With PET-OMAD-S (machine-learned potential), we obtain for a 2D slab of MoS2 a lowest ω_opt(Γ) (< 0 if imaginary) of 265.6 cm-1.
Calculations on RhCoAl2 in C2/m, monoclinic with PET-OMat-S (machine-learned potential) (remark: not the ground state) yield a lowest ω_opt(Γ) (< 0 if imaginary) of 139.3 cm-1.
Calculations on 2H-CuInO2 in P63/mmc (+3.6% shear strain between [11-20] and [0001]) with r²SCAN yield a lowest ω_opt(Γ) (< 0 if imaginary) of 37.80 cm-1.
Calculations on LiAlSn2O6 in Pmm2, orthorhombic with rigid-ion Morse (force field) yield a lowest ω_opt(Γ) (< 0 if imaginary) of -293.3 cm-1.
With PBE, we obtain for CdPbS2 in P4/mmm, tetragonal (at 4 GPa) a lowest ω_opt(Γ) (< 0 if imaginary) of 41.35 cm-1.
With vdW-DF2, we obtain for CdI2-type MgI2 (-1.2% biaxial strain in the (0001) plane) a lowest ω_opt(Γ) (< 0 if imaginary) of 63.17 cm-1.
Calculations on MoTe2 in Pnnm, orthorhombic with PBEsol yield a lowest ω_opt(Γ) (< 0 if imaginary) of 98.73 cm-1.
With PET-OMat-S (machine-learned potential), we obtain for a sheet of Pb2SSe (+2% uniaxial strain in its plane, at right angles to a shortest lattice vector, other dimensions held) a lowest ω_opt(Γ) (< 0 if imaginary) of 37.35 cm-1.
Calculations on Sb4Se3Te3 in P-1, triclinic with PET-OMat-S+D3(BJ) (machine-learned potential) yield a lowest ω_opt(Γ) (< 0 if imaginary) of 36.02 cm-1.
Calculations on lonsdaleite (C) with PBEsol yield a lowest ω_opt(Γ) (< 0 if imaginary) of 514.4 cm-1.
With PBEsol, we obtain for Cd2BeS2Se in Imm2, orthorhombic a lowest ω_opt(Γ) (< 0 if imaginary) of 55.15 cm-1, an orientationally averaged electronic relative permittivity εr,∞ of 6.406 and a long-wavelength index of refraction (isotropic average) of 2.531.
With PET-OMat-S (machine-learned potential), we obtain for Pt2GePb in Pmn21 a lowest ω_opt(Γ) (< 0 if imaginary) of 45.62 cm-1.